Computed values

compound & system & functional & remark & C_Q (e²qQ/h) of ¹⁷O [MHz] & quadrupolar asymmetry parameter ηQ \\
\hline
InGaZnO₄ (amorphous, low density, 5.53 g/cm³) & O atom (bonded to 3 In and 1 Zn; to 3 In without the defect; 3.90 Å from the defect) at interstitial H (charge +1; as a hydroxyl; nearest metals Zn at 2.4 Å, Zn at 2.5 Å, Zn at 2.7 Å, In at 3.1 Å and Ga at 3.4 Å) & r²SCAN & such values missed their lab check; a learned potential made the glass; includes a lasting rearrangement of the glass & 2.40 & 0.66 \\